Simulation summary

Formula & System & Theory & Remark & Result \\
\hline
gaseous YCp⁻ & doublet, anion of: (cyclopentadienyl)yttrium & ωB97X-D3(BJ) & - & energy of zero-point vibrations 2.230 eV \\
gaseous PtBr(CO)2⁻ & singlet, anion of: bromodicarbonylplatinum & ωB97X-D3(BJ) & - & energy of zero-point vibrations 0.443 eV; minimum harmonic frequency ω$_{min}$ 47 1/cm; highest harmonic frequency ω$_{max}$ 2078 1/cm \\
gaseous CrBr4⁺ & doublet, cation of: chromium tetrabromide & ωB97X-D3(BJ) & a ground state's spin is unsure & energy of zero-point vibrations 0.130 eV; minimum harmonic frequency ω$_{min}$ 79 1/cm; highest harmonic frequency ω$_{max}$ 466 1/cm \\
gaseous MoF3Cl3⁻ & doublet, anion of: trichlorotrifluoromolybdenum & ωB97X-D3(BJ) & - & energy of zero-point vibrations 0.287 eV; minimum harmonic frequency ω$_{min}$ 88 1/cm; highest harmonic frequency ω$_{max}$ 687 1/cm \\
gaseous AlBr3 & name: aluminium tribromide & ωB97X-D3(BJ) & - & energy of zero-point vibrations 0.102 eV \\
gaseous [(ZnF2)2]⁺ & doublet, rearranged, cation of: zinc difluoride dimer & ωB97X-D3(BJ) & - & energy of zero-point vibrations 0.203 eV; highest harmonic frequency ω$_{max}$ 751 1/cm \\
gaseous Rh(C2H4)(CO)⁺ & singlet, cation of: carbonyl(ethylene)rhodium & ωB97X-D3(BJ) & a ground state's spin is unsure & energy of zero-point vibrations 1.722 eV \\
gaseous SO2⁺ & doublet, cation of: sulfur dioxide & ωB97X-D3(BJ) & - & energy of zero-point vibrations 0.183 eV \\
gaseous Mo(CO)(PF3)⁻ & doublet, anion of: carbonyl(trifluorophosphine)molybdenum & ωB97X-D3(BJ) & - & energy of zero-point vibrations 0.487 eV; minimum harmonic frequency ω$_{min}$ 38 1/cm; highest harmonic frequency ω$_{max}$ 1835 1/cm \\
gaseous ZrCl(OMe)⁺ & doublet, cation of: chloro(methoxo)zirconium & ωB97X-D3(BJ) & - & energy of zero-point vibrations 1.178 eV; minimum harmonic frequency ω$_{min}$ 54 1/cm; highest harmonic frequency ω$_{max}$ 3194 1/cm \\
gaseous MoF2(OH)⁺ & triplet, cation of: difluoro(hydroxo)molybdenum & ωB97X-D3(BJ) & - & energy of zero-point vibrations 0.462 eV; minimum harmonic frequency ω$_{min}$ 98 1/cm; highest harmonic frequency ω$_{max}$ 3756 1/cm \\
gaseous Sn(SiH3)3⁻ & singlet, anion of: tris(silyl)tin & ωB97X-D3(BJ) & - & energy of zero-point vibrations 1.984 eV \\